DFT results

r²SCAN+rVV10 gives the etch step (*N)2(*NH)SiF + HF(g) → (*N)2SiF2···*NH2 (HF adding across the Si-N back bond (to *NH); biaxially strained by -2%) on (0001) face of beta-Si3N4 carrying 6.0 NH2 and 6.0 NH groups per square nanometer (A_cell = 1.44 nm²) (remark: charges from the smooth valence density) a total Bader charge Q of the gas-derived atoms in the TS structure of -0.26 e and a sum of the Bader charges of the atoms from the gas phase (products adsorbed) of -0.35 e.
r²SCAN+rVV10 gives the etch step HCl(g) → Cl (on 1 Ga) + H (on 1 F) (HCl splitting its H-Cl bond, starting over Ga and O) on fluorinated β-Ga2O3(010), with 2.9 terminal F and 8.7 bridging F per nm² (A_cell = 1.37 nm²) (remark: the path only exchanges a proton, and ends with the molecule whole; the surface is metastable, as it has a lower form; charges from the smooth valence density) a total Bader charge Q of the gas-derived atoms in the TS structure of 0.05 e and a sum of the Bader charges of the atoms from the gas phase (products adsorbed) of 0.19 e.
r²SCAN+rVV10 gives the etch step (*CH2)(*O)2SiF + HCl(g) → (*CH2)(*O)SiClF + *OH (HCl breaking the Si-O back bond; CH2 in place of one of the site's O neighbours) on α-cristobalite SiO2(101) with 4.9 single silanols per nm² (1.63 nm² cell) (remark: charges from the smooth valence density) a total Bader charge Q of the gas-derived atoms in the TS structure of -0.05 e and a sum of the Bader charges of the atoms from the gas phase (products adsorbed) of -0.10 e.
r²SCAN+rVV10 gives the etch step CF4(g) → CF3 (on 1 Ga and 1 N) + F (on 1 Ga) (CF4 breaking its C-F bond) on pristine GaN(10-10) (A_cell = 0.99 nm²) (remark: charges from the smooth valence density) a total Bader charge Q of the gas-derived atoms in the TS structure of -0.26 e and a sum of the Bader charges of the atoms from the gas phase (products adsorbed) of -0.53 e.
r²SCAN+rVV10 predicts that the etch step CH3F(g) → CH3 (on 1 O) + F (on 1 Sn) (CH3F breaking its C-F bond) on pristine rutile SnO2(110) (A_cell = 1.29 nm²) (remark: sensitive to the slab's thickness; charges from the smooth valence density) has a total Bader charge Q of the gas-derived atoms in the TS structure of -0.05 e and a sum of the Bader charges of the atoms from the gas phase (products adsorbed) of -0.11 e.
r²SCAN+rVV10 gives the etch step CH3F(g) → CH3 (on 1 O) + F (on 2 In) (CH3F breaking its C-F bond) on clean bixbyite In2O3(111) surface (A_cell = 1.78 nm²) (remark: charges from the smooth valence density) a total Bader charge Q of the gas-derived atoms in the TS structure of -0.16 e and a sum of the Bader charges of the atoms from the gas phase (products adsorbed) of -0.24 e.
r²SCAN+rVV10 predicts that the reaction H2S(g) → SH* + H* (dissociative adsorption; SH goes to the In atom and H to the P atom) at two bonded surface atoms (bare In and bare P) on clean InP(110) slab (A_cell = 1.47 nm²) (remark: charges from the smooth valence density) has a total Bader charge of the atoms that came from the gas (at the transition state) of -0.24 e and a total Bader charge of the atoms that came from the gas (with the products adsorbed) of -0.90 e.
r²SCAN+rVV10 predicts that the etch step *AlF3 + HF(g) → *AlF3-F + H (on 1 O) (HF splitting its H-F bond) on fluorinated α-Al2O3(1-102), with 8.2 terminal F and 8.2 bridging F per nm² (1.22 nm² cell) (remark: the saddle covers only a later part of the step; the surface is metastable, as it has a lower form; charges from the smooth valence density) has a total Bader charge Q of the gas-derived atoms in the TS structure of -0.07 e.
r²SCAN+rVV10 predicts that the etch step SF6(g) → F (on 3 Mo) + SF5 (near the surface, with no covalent bond to it), where the SF5 is held as an anion (SF6 breaking its S-F bond) on monolayer MoS2, with one top S in 16 missing (A_cell = 1.40 nm²) (remark: charges from the smooth valence density) has a total Bader charge Q of the gas-derived atoms in the TS structure of -0.52 e and a sum of the Bader charges of the atoms from the gas phase (products adsorbed) of -1.52 e.